Calculated properties

formula & space group & system & method & remark & result & observed \\
\hline
t-lanthanum orthovanadate & - & (100) facet, d_slab = 3.8 Å & PBE & - & CBM depth below vacuum 3.4 eV & - \\
IrAl3 & P6_3/mmc & (11-20) facet, d_slab = 10.7 Å & LDA & - & vacuum work function 4.5 eV & - \\
NaBi & - & (110) film, about 12 Å thick ({100} on the underlying cubic axes), with Li for the outermost Na & PBEsol & - & vacuum work function 4.1 eV & - \\
In2AlP3 & Cc & (010) facet, d_slab = 3.5 Å & PBEsol & - & ionization potential 5.5 eV & - \\
FeNiB2 & Pmn2_1 & (010) facet, d_slab = 5.2 Å & r²SCAN & - & vacuum work function 4.5 eV & - \\
barium dichloride & - & (10-10)-oriented slab, ≈14 Å thick, Cl → F substitution at the outermost Cl sites & HSE06@PBE & - & computed min. direct gap 6.234 eV & - \\
PbSiGe2 & R3m & - & PBEsol & - & unit-cell parameter a 4.167 angstrom; c 20.79 angstrom; density ρ 6.066 g/cm^3; average nearest-neighbour interatomic distance 2.485 angstrom; shortest interatomic contact 2.393 angstrom & - \\
ZrTiSi2 & Pmn21 & (100) surface, 3.7 Å film & PBEsol & - & vacuum work function 4.1 eV & - \\
NaHg2SI & P4/mmm & - & PET-OMAD-S (machine-learned potential) & - & K_0 26 GPa & - \\
Ca4InBi & P4mm & Hf substituting for Ca (next to 1 Bi, 8 Ca and 4 In), 1 in 16 & PET-MAD-S 1.6 (machine-learned potential) & - & energy of substitution 2.2 eV & - \\
ordered AlP0.6Sb0.4 & I-4m2 & (100) facet, d_slab = 4.1 Å & HSE06+D3(BJ) & - & computed min. direct gap 1.925 eV & - \\
B27 titanium monosilicide & - & (100) facet, d_slab = 9.8 Å & PBE & - & average nearest-neighbour interatomic distance 2.462 angstrom; slab thickness between the outermost nuclei 8.151 angstrom; shortest interatomic contact 2.382 angstrom & - \\
Ti2NbN3 & I4/mmm & (001) facet, d_slab = 12.8 Å & rVV10 & doubtful: it includes the strain energy of another functional's geometry & surface energy 1.6 J/m^2 & - \\
ordered Ni2Ge0.5Si0.5 & Pmn2_1 & (100) facet, d_slab = 5.6 Å & PBEsol & - & average nearest-neighbour interatomic distance 2.314 angstrom; slab thickness between the outermost nuclei 4.128 angstrom; shortest interatomic contact 2.244 angstrom & - \\
InGaSSe & R3m & isolated sheet, 1-layer slab & PBE+D4 & doubtful: it includes the strain energy of another functional's geometry & ΔH_f -0.5 eV per atom & - \\
Au2InGa2 & P63/mmc & (0001) surface, 19.7 Å film & PBE & - & average nearest-neighbour interatomic distance 2.677 angstrom; slab thickness between the outermost nuclei 17.59 angstrom; shortest interatomic contact 2.588 angstrom & - \\
yttrium monoiodide & - & isolated sheet & HSE06 & - & computed band gap 0.0 eV & - \\
WGeSi & I4mm & neutral H interstitial, 27-atom cell, from the pure elements & PBE & doubtful: it includes the strain energy of another functional's geometry & formation energy E_f 1.3 eV & - \\
ordered Sb2Se1.5Te1.5 & C2/m & (010) facet, d_slab = 8.3 Å & rSCAN & - & ionization potential 5.1 eV & - \\
Cd6Hg2MgZnTe10 & Pm & - & PET-MAD-S 1.6 (machine-learned potential) & - & modulus of rigidity (Hill average) 12.42 GPa; Young's modulus E in the Hill approximation 33.65 GPa; maximum phonon frequency at Γ (simulation cell) 257.5 cm^-1; energy of mixing ΔE_mix (reference states: Cd3HgZnTe5 and Cd3HgMgTe5, both in space group R3m) -0.448 meV per atom & - \\
LiMg2Ga & Fm-3m & (110) facet, d_slab = 9.2 Å & r²SCAN & doubtful & average DOS within approximately ±0.2 eV of the Fermi level 0.275 states/eV per atom & - \\
CaYAsS & P4/mmm & (110) surface, 5.7 Å film & PBEsol & - & average nearest-neighbour interatomic distance 2.805 angstrom; slab thickness between the outermost nuclei 2.984 angstrom; shortest interatomic contact 2.784 angstrom & - \\
Sc2CSe & R3m & - & PBE0 & - & computed min. direct gap 2.188 eV & - \\
gold & Im-3m & (110) facet, d_slab = 11.7 Å & PBE & - & surface energy 0.8 J/m^2 & Au (fcc, Fm-3m): mean surface energy 1.4 J/m² \\
elemental manganese & Fm-3m & (110) facet, d_slab = 12.4 Å & PBE & doubtful & computed band gap 0.0 eV & bulk Mn (phase not stated): band gap 0 eV (a metal, no gap) \\
Cd5ZnS5Se & P2 & substitutional Cl impurity at the S site (site 2 of 3), site fraction 1/10 & PBEsol & - & unit-cell parameter a 5.810 angstrom; b-axis length 5.811 angstrom; c 9.253 angstrom; mean distance between the dopant and its 4 nearest neighbours 2.727 angstrom; volume change per atom 2.449 % & - \\
La2BiO2 & I4/mmm & - & PBEsol & doubtful & average DOS within approximately ±0.2 eV of the Fermi level 0.156 states/eV per atom & - \\
P & - & Zn substituting for P in a sheet, 1 in 32 & HSE06 & - & ionization potential 5.9 eV & - \\
cesium silicofluoride & Fm-3m & neutral Cu interstitial, simulation box of 36 atoms & r2SCAN+rVV10 & - & total spin moment m_s of the cell 1 μ_B; maximum local spin moment 0.322 μ_B & - \\
lead sulphite & Pnma & - & PBEsol & - & ΔH_f -1.4 eV per atom & formation enthalpy -657 kJ/mol (298.15 K) \\
MgPb & Pmma & (100) facet, d_slab = 8.0 Å & LDA & doubtful: it includes the strain energy of another functional's geometry & surface energy 0.6 J/m^2 & - \\
CdSiAs2 & - & (11-20) film, about 8 Å thick (on the ordered crystal's own axes), with P for the outermost As & PBE & - & average nearest-neighbour interatomic distance 2.375 angstrom; z_max − z_min of the atomic positions 7.257 angstrom; first-neighbor distance from a substitutional site to the film's host atoms 2.155 angstrom & - \\